DFT results

Within GGA-PBEsol, NaBiS$_{2}$ [R-3m, rhombohedral] (biaxially strained by -0.8% in the (0001) plane) is found to have an energy relative to the unstrained cell of 1.022 meV/atom and a mean in-plane stress, positive in tension of -0.792 GPa.

Within PET-OMat-S (machine-learned potential), ordered Sn$_{0.25}$Si$_{0.25}$Ge$_{0.5}$ [P3m1, trigonal] (-1.5% [11-20] uniaxial strain) is found to have an energy relative to the unstrained cell of 1.908 meV/atom and a uniaxial stress, positive in tension of -1.503 GPa.

Cd$_{2}$ZnTe$_{3}$ [I-4m2, tetragonal] (biaxially strained by -1% in the (001) plane) was studied in Stillinger-Weber (force field), where its energy relative to the unstrained cell equals 1.409 meV/atom and its mean in-plane stress, positive in tension equals -0.711 GPa.

ordered W$_{0.5}$Mo$_{0.5}$Ge$_{0.5}$Si$_{1.5}$ [P4mm, tetragonal] (biaxially strained by +1.2% in the (001) plane) was studied in PET-MAD-S 1.6 (machine-learned potential), where its energy relative to the unstrained cell equals 5.267 meV/atom and its mean in-plane stress, positive in tension equals 5.055 GPa.

Within GGA-PBEsol, Ni3GeSi2 [Pm] (+1% uniaxial strain along [001]) (remark: doubtful: the k-mesh, or the interpolation on it, may be too coarse) is found to have an energy relative to the unstrained cell of 0.366 meV/atom and a uniaxial stress, positive in tension of 0.642 GPa.

Within rigid-ion Morse (force field), ZrO2 [P42/nmc] (-1.5% uniaxial strain along [110]) (remark: doubtful) is found to have an energy relative to the unstrained cell of 5.043 meV/atom and a uniaxial stress, positive in tension of -9.835 GPa.

RuAl$_{2}$ [I4/mmm, tetragonal] (-0.5% [100] uniaxial strain) was studied in GGA-PBEsol, where its energy relative to the unstrained cell equals 0.277 meV/atom and its uniaxial stress, positive in tension equals -1.267 GPa.

Within MACE-MPA-0 (machine-learned potential), cubic BaF2 [Fm-3m] (-3% biaxial strain in the (110) plane) is found to have an energy relative to the unstrained cell of 10.63 meV/atom and a mean in-plane stress, positive in tension of -2.778 GPa.

SiC [P6$_{3}$mc, hexagonal] (biaxially strained by -1% in the (0001) plane) was studied in GGA-PBEsol, where its energy relative to the unstrained cell equals 3.992 meV/atom and its mean in-plane stress, positive in tension equals -6.219 GPa.

Within GGA-PBE, calcite-type NaNO$_{3}$ (biaxially strained by +1.5% in the (0001) plane) is found to have an energy relative to the unstrained cell of 0.710 meV/atom and a mean in-plane stress, positive in tension of 0.841 GPa.

Within PET-OMat-S (machine-learned potential), ordered Zr$_{0.5}$Ti$_{0.5}$O$_{2}$ [C2/m, monoclinic] ((010) biaxial strain, ε$_{∥}$ = +1.5%, ε$_{⊥}$ = 0) is found to have an energy relative to the unstrained cell of 6.759 meV/atom and a mean in-plane stress, positive in tension of 5.097 GPa.

Within SevenNet-0 (machine-learned potential), ordered ZnGe$_{0.5}$Si$_{0.5}$N$_{2}$ [Pc, monoclinic] (biaxially strained by +0.75% in the (001) plane) is found to have an energy relative to the unstrained cell of 1.242 meV/atom and a mean in-plane stress, positive in tension of 2.370 GPa.

Within PET-OMAD-S+D3(BJ) (machine-learned potential), ordered Ge$_{0.5}$Si$_{2.5}$N$_{4}$ [I-4, tetragonal] (biaxially strained by +3% in the (110) plane) is found to have an energy relative to the unstrained cell of 27.17 meV/atom and a mean in-plane stress, positive in tension of 14.28 GPa.

Li$_{13}$Sn$_{5}$ [P-3m1, trigonal] (+1.6% [1-100] uniaxial strain) was studied in PET-OMAD-S (machine-learned potential), where its energy relative to the unstrained cell equals 0.624 meV/atom and its uniaxial stress, positive in tension equals 0.712 GPa.

ordered In$_{0.5}$Ga$_{1.5}$NAs [Pm, monoclinic] (+1% [010] uniaxial strain, lateral dimensions fixed) was studied in MACE-MPA-0 (machine-learned potential), where its energy relative to the unstrained cell equals 0.602 meV/atom and its uniaxial stress, positive in tension equals 1.071 GPa.

Co3O4 [Fd-3m] (+2.4% biaxial strain in the (111) plane, other dimensions held) was studied in GGA-PBEsol (remark: doubtful), where its energy relative to the unstrained cell equals 15.76 meV/atom.

cubic WO$_{3}$ (+2.4% [111] uniaxial strain) was studied in r²SCAN, where its energy relative to the unstrained cell equals 4.901 meV/atom and its uniaxial stress, positive in tension equals 4.947 GPa.

Within optB88-vdW, ordered ZnSn$_{0.5}$Si$_{0.5}$O$_{3}$ [R3, rhombohedral] (+1.12% shear, axes [0001] and [1-100]) is found to have an energy relative to the unstrained cell of 0.335 meV/atom and a shear stress of 0.952 GPa.

Within PET-OMat-S (machine-learned potential), Y3ReB7 [Cmcm] (-2.4% biaxial strain in the (001) plane) is found to have an energy relative to the unstrained cell of 16.33 meV/atom and a mean in-plane stress, positive in tension of -9.475 GPa.

Within GFN1-xTB (tight binding), ordered Sn$_{0.125}$Si$_{0.375}$Ge$_{0.5}$ [Cm, monoclinic] ((001) biaxial strain, ε$_{∥}$ = +1.6%, ε$_{⊥}$ = 0) is found to have an energy relative to the unstrained cell of 6.399 meV/atom and a mean in-plane stress, positive in tension of 2.545 GPa.

Within CHGNet 0.3.0 (machine-learned potential), GeSiO4 [P321] (-0.8% biaxial strain in the (0001) plane) is found to have an energy relative to the unstrained cell of 0.467 meV/atom and a mean in-plane stress, positive in tension of -0.561 GPa.

Within Stillinger-Weber (force field), an ultrathin sheet of WS$_{2}$ (+2% in-plane uniaxial strain perpendicular to the shortest lattice vector) is found to have an energy relative to the unstrained cell of 4.253 meV/atom and a uniaxial stress, positive in tension of 2.388 N/m.

FeAlF5 [Immm] (+2.25% uniaxial strain along [010]) was studied in PET-OMat-S (machine-learned potential), where its energy relative to the unstrained cell equals 2.299 meV/atom and its uniaxial stress, positive in tension equals 2.626 GPa.

Within r²SCAN, delafossite CuAlO$_{2}$ [R-3m, rhombohedral] ((0001) biaxial strain, ε$_{∥}$ = +1.6%, ε$_{⊥}$ = 0) is found to have an energy relative to the unstrained cell of 5.320 meV/atom and a mean in-plane stress, positive in tension of 5.991 GPa.

Ba$_{2}$PbSn$_{3}$O$_{9}$ [P4/mmm, tetragonal] (+3% [100] uniaxial strain, lateral dimensions fixed) was studied in MACE-MPA-0 (machine-learned potential), where its energy relative to the unstrained cell equals 8.872 meV/atom and its uniaxial stress, positive in tension equals 6.217 GPa.

Within GGA-PBEsol, InGaZnO$_{4}$ [R3m, rhombohedral] ((0001) biaxial strain, ε$_{∥}$ = +2.4%, ε$_{⊥}$ = 0) is found to have an energy relative to the unstrained cell of 14.55 meV/atom and a mean in-plane stress, positive in tension of 8.192 GPa.

Within LDA, C40 CrSi$_{2}$ (biaxially strained by -0.75% in the (0001) plane) is found to have an energy relative to the unstrained cell of 1.874 meV/atom and a mean in-plane stress, positive in tension of -3.612 GPa.

Within GGA-PBE, α-NaOH [Cmcm, orthorhombic] (-4.5% [010] uniaxial strain, lateral dimensions fixed) is found to have an energy relative to the unstrained cell of 2.369 meV/atom and a uniaxial stress, positive in tension of -1.236 GPa.

Within GGA-PBE, Ga$_{3}$Al$_{4}$PAs$_{6}$ [Cm, monoclinic] ((100) biaxial strain, ε$_{∥}$ = +2%, ε$_{⊥}$ = 0) is found to have an energy relative to the unstrained cell of 8.935 meV/atom and a mean in-plane stress, positive in tension of 3.027 GPa.

An ultrathin sheet of YCl$_{3}$ (biaxial in-plane strain ε = +1.5%) was studied in GGA-PBEsol, where its energy relative to the unstrained cell equals 0.885 meV/atom and its mean in-plane stress, positive in tension equals 0.364 N/m.

Ge2SiN4 [Pm] (+3.6% shear strain between [001] and [010]) was studied in r²SCAN, where its energy relative to the unstrained cell equals 3.792 meV/atom and its shear stress equals 2.894 GPa.

Pb$_{3}$Ti$_{2}$SnO$_{9}$ [P4mm, tetragonal] (biaxially strained by -0.75% in the (001) plane) was studied in r²SCAN (remark: doubtful: it includes the strain energy of another functional's geometry), where its energy relative to the unstrained cell equals 0.823 meV/atom.